Computed values

| Formula | Space group | Theory | Shear modulus [GPa] | Young's modulus [GPa] | Poisson ratio | Density [g/cm³] | Hydrostatic bulk modulus [GPa] | Universal anisotropy index |
|---|---|---|---|---|---|---|---|---|
| Fe$_{4}$AlGe | C2/m | r2SCAN | 70.8 | 184 | 0.30 | 7.20 | 152 | 3.5 |
| CaMg$_{2}$Zn$_{3}$ | P6$_{3}$/mmc | r2SCAN | 26.0 | 66.1 | 0.27 | 3.95 | 47.3 | 0.08 |
| C13H17BO3 | P-1 | r²SCAN+rVV10 | 3.6 | 9.4 | 0.32 | 1.26 | 8.3 | 5.5 |
| ScTi$_{2}$Pd$_{9}$ | P4/mmm | r2SCAN | 88.2 | 228 | 0.29 | 10.1 | 184 | 0.39 |